Task: estimate the DFT (PBE) result for potassium yttrium tetrafluoride in R-3m (+1.5% shear strain between [0001] and [1-100]).
Answer: energy difference ΔE with respect to the unstrained lattice 0.291 meV per atom and σ_shear 0.375 GPa

Q: What does EDIP (force field) give for 21R-SiC in R3m (+2% biaxial strain in the (0001) plane)?
A: The energy difference ΔE with respect to the unstrained lattice is 12.77 meV per atom and the average in-plane normal stress (+ tensile, − compressive) is 9.633 GPa.

Task: estimate the PET-MAD-S 1.6 (machine-learned potential) result for ReMoO6 in Cmmm (-1.5% biaxial strain in the (100) plane).
Answer: energy difference ΔE with respect to the unstrained lattice 9.545 meV per atom and average in-plane normal stress (+ tensile, − compressive) -7.195 GPa

Q: What does r2SCAN meta-GGA give for Si3C in P3m1 (+2.4% biaxial strain in the (0001) plane, other dimensions held) (remark: doubtful)?
A: The energy difference ΔE with respect to the unstrained lattice is 13.64 meV per atom.

Q: What does PBE+D3(BJ) give for hexagonal lanthanum(III) oxide in P-3m1 (+1.5% biaxial strain in the (0001) plane)?
A: The energy difference ΔE with respect to the unstrained lattice is 5.186 meV per atom and the average in-plane normal stress (+ tensile, − compressive) is 3.253 GPa.

Q: What does PBE+D3(BJ) give for NbW3S7Se in Pm (-1.5% uniaxial strain along [010])?
A: The energy difference ΔE with respect to the unstrained lattice is 2.867 meV per atom and the axial stress under uniaxial loading (tensile positive) is -3.439 GPa.

Q: What does DFT-LDA give for In5GaNAs5 in Cm (+1.5% uniaxial strain along [001])?
A: The energy difference ΔE with respect to the unstrained lattice is 1.075 meV per atom and the axial stress under uniaxial loading (tensile positive) is 0.947 GPa.

Q: What does PET-MAD-S 1.6 (machine-learned potential) give for HfNbGe4 in F222 (+3% biaxial strain in the (001) plane)?
A: The energy difference ΔE with respect to the unstrained lattice is 17.78 meV per atom and the average in-plane normal stress (+ tensile, − compressive) is 5.338 GPa.